Calculations on Hf4ZrSnN8 (space group Amm2) (-1.2% uniaxial strain along [010]) with r²SCAN yield an a-axis lattice constant of 10.54 Å, a cell length b of 3.063 Å, a lattice parameter c of 10.33 Å, a D_calc of 10.31 g/cm³, an average nearest-neighbor distance ⟨d_NN⟩ of 2.144 Å and a d_min(Sn–first shell) of 2.142 Å. With r2SCAN+D3(BJ), we obtain for Li1 Sc1 Te2 (space group Pnnm, orthorhombic) a ΔE relative to the P-3m1 configuration of 37.40 meV per atom. Calculations on SrMg2Au2Si2 (space group R-3m) with GGA-PBEsol yield a formation energy of -0.5 eV/atom. Calculations on Co3 Ga1 Mn2 (space group Cmmm, orthorhombic) with PET-OMat-S (machine-learned potential) (remark: without LO-TO splitting) yield a highest-frequency Γ mode without LO–TO splitting of 281 cm^-1. With AM05, we obtain for C2 In2 Ta1 Zr3 (space group P3m1, trigonal) a D(E) averaged from about 0.2 eV below to about 0.2 eV above E_F of 0.355 states/eV per atom. Calculations on Co6 Cu5 Ga1 (space group Cmmm, orthorhombic) with MACE-MPA-0 (machine-learned potential) (remark: without LO-TO splitting) yield a highest-frequency Γ mode without LO–TO splitting of 247 cm^-1. Calculations on Co3 Ni1 Ru1 (space group Imm2, orthorhombic) with PBEsol+DMFT yield a largest lasting magnetic moment of any d shell in the paramagnetic regime of 0.803 μ_B, a maximum short-time (τ = 0) d-shell moment of 1.621 μ_B and a ratio of the quasiparticle effective mass to the band mass of 1.940. With rev-vdW-DF2, we obtain for B3 Ca2 N6 Na1 Sr2 (space group Fmmm, orthorhombic) a hole conductivity effective mass (directional harmonic mean) of 0.753 mₑ. Calculations on C8H18N2O4 (space group C2/m, monoclinic) (1 GPa) with GW (G₀W₀@r2SCAN) yield a calculated minimum direct band gap of 8.272 eV. With r²SCAN, we obtain for Y4Si3 (space group I-43d) (at 1.5 GPa) a volume of 24 Å³ per atom. With HSE, we obtain for Br6 Cs2 Mg1 Pd1 (space group I4/mmm, tetragonal) a formation energy of -1.4 eV/atom. With GGA-PBEsol, we obtain for dihafnium selenide (space group P63/mmc, hexagonal) a formation energy of -0.9 eV/atom. Calculations on Mn1 Sn2 Zr6 (space group P-62m, hexagonal) with PET-OMat-S (machine-learned potential) yield an incompressibility of 103 GPa. With r²SCAN, we obtain for La1 Mn2 N1 Si1 (space group Cmcm, orthorhombic) a threshold energy for strong absorption (10 per micrometer) of 0.862 eV, an optical reflectivity at a wavelength of 589 nm of 47.02 %, a n at 589 nm of 3.390, a 589 nm extinction coefficient of 2.514, a n at 193 nm of 1.887 and a 193 nm extinction coefficient of 1.775. Calculations on Pt3 W2 (space group P3m1, trigonal) (12 GPa) with PET-OMat-S (machine-learned potential) yield a volume of 15 Å³ per atom. Calculations on Co1 Cu1 Ru2 (space group P4/mmm, tetragonal) with GGA-PBEsol yield a formation energy of 0.3 eV/atom.